DFT results

a free-standing (111) film of 5 cation layers cut from polar orthorhombic (Pca21) HfO2, polar axis c, with 4 H2O taken up on each face and 1 × (H⁺ taken off on the positive face and H⁺ added on the negative face) per 45 Å² cell | r2SCAN+rVV10 (remark: the same calculation in HSE06 missed its lab check; some molecules are loosely bound and turn easily; sensitive to the arrangement of H; the k-mesh can miss a band edge) | depth of the bulk valence band maximum below the vacuum level of the positive polar face 6.23 eV | ionization energy (IE) from the bulk VBM at the face with negative polarization charge 5.23 eV
free-standing (001) slab of polar orthorhombic (Pca21) Hf0.5Zr0.5O2 with 6 cation layers, polar axis c, Hf and Zr in alternate planes, with 2 H2O taken up on each face per 26 Å² cell, faces named by its polarization as cut | HSE06 on r2SCAN+rVV10 geometries (remark: not checked against measurements; the film left that phase as it relaxed, and what it became depends on the search; sensitive to the arrangement of H; the k-mesh can miss a band edge) | ionization potential (IP) on the positive-polarization side 7.48 eV | ionization potential (IP) of the negative polar face 7.48 eV | χ (P⁺ surface) 2.02 eV | electron affinity E_vac − E_C on the side with negative bound polarization charge 2.02 eV | calculated VBM–CBM gap (counting any surface states) 5.46 eV
free-standing (110) slab of monoclinic (P21/c) ZrO2 with 8 cation layers, with 2 H2O taken up on each face per 39 Å² cell | r2SCAN+rVV10 (remark: not checked against measurements; sensitive to the arrangement of H; the k-mesh can miss a band edge) | energy from the valence band maximum to the vacuum level (average of both surfaces) 5.88 eV | electron affinity χ (two-surface average) 1.61 eV | calculated VBM–CBM gap (counting any surface states) 4.27 eV
unsupported (110) slab of rutile TiO2 (space group P42/mnm) containing 4 cation layers, 2×1 cell, with 1 H2O taken up on each face per 38 Å² cell | r2SCAN+rVV10 (remark: not checked against measurements; sensitive to the arrangement of H; the k-mesh can miss a band edge) | energy from the valence band maximum to the vacuum level (average of both surfaces) 6.58 eV | electron affinity χ (two-surface average) 4.12 eV | calculated VBM–CBM gap (counting any surface states) 2.47 eV